Calculated properties

LAK on r2SCAN geometries predicts that an O atom (bonded to 2 Ga and 1 Zn at 1.86 to 1.96 Å) (the higher in coupling of 2 such) in amorphous gallium zinc oxide with an atomic Ga:Zn ratio of 1:2 (quenched, defect-free, sample ID 5) (remark: such values missed their lab check; a learned potential made the glass; the sign means little, as η is near 1) has a nuclear quadrupole coupling constant C_Q of ¹⁷O of 5.00 MHz. DFT-r2SCAN predicts that an O atom (bonded to 2 Ga and 1 Zn; 3.73 Å from the defect) at an O vacancy holding two H (charge +2; as one H on metal and a hydroxyl; the missing O was bonded to 2 Ga and 1 Zn; nearest metals Zn at 1.7 Å, Ga at 1.8 Å, Ga at 3.1 Å, Ga at 3.3 Å and Ga at 3.3 Å) in amorphous gallium zinc oxide with an atomic Ga:Zn ratio of 2:1 (remark: such values missed their lab check; a learned potential made the glass; includes a lasting rearrangement of the glass) has a nuclear quadrupole coupling constant C_Q of ¹⁷O of 5.01 MHz and a η_Q of 0.27.